Compound  Case  Theory  Remark  Result
clean Ru(0001)  reaction Hf(NO3)4 → HfN4O12* (with its ring open) at a full inhibitor layer of acetic acid (bound by AcOH → C2H3O2* + ½ H2; 7.6 per nm²), slab cell with a surface area of 1.57 nm²  rev-vdW-DF2//r²SCAN+rVV10  not checked against measurements; an inhibitor lifts off the surface, over an unknown barrier; includes a rearrangement of the surface; the inhibitors move aside, over an unknown barrier  ETS relative to the separated reactants -0.19 eV
amorphous SiO₂ with 4.1 OH/nm²  reaction O-[C5H13O2Si]* + Hf(MeCp)2Me(OMe) → O-Hf(MeCp)2(OMe)* + [C5H13O2Si]Me (Hf(MeCp)2Me(OMe) = methoxo(methyl)bis(methylcyclopentadienyl)hafnium) at a full inhibitor layer of trimethoxy(propyl)silane (bound by Si(nPr)(OMe)3 + H* → SiC5H13O2* + CH4O; 2.8 per nm²), slab cell with a surface area of 1.45 nm²  rev-vdW-DF2//r²SCAN+rVV10  not checked against measurements; from a constrained structure, not a true saddle; one patch of a glass that a learned potential made; the slab has a lower form  ETS relative to the separated reactants 3.35 eV; ΔE‡ (from the adsorbed state) 4.01 eV
amorphous Si₃N₄ film surface with NH₂ and NH site densities of 4.3 and 4.3 nm⁻², respectively  reaction [C5H7O2]* + Hf(MeCp)2Me2 → Me* + [C5H7O2]Hf(MeCp)2Me (Hf(MeCp)2Me2 = dimethylbis(methylcyclopentadienyl)hafnium) at a full inhibitor layer of acetylacetone (enol) (bound by Hacac + NH2* → C5H7O2* + NH3; 3.4 per nm²), slab cell with a surface area of 1.16 nm²  HSE06-D3(BJ)//r²SCAN+rVV10  not checked against measurements; from a constrained structure, not a true saddle; its edge-sharing tetrahedra may be unusually reactive; one patch of a glass that a learned potential made; the slab has a lower form  ETS relative to the separated reactants 3.62 eV; ΔE‡ (from the adsorbed state) 4.42 eV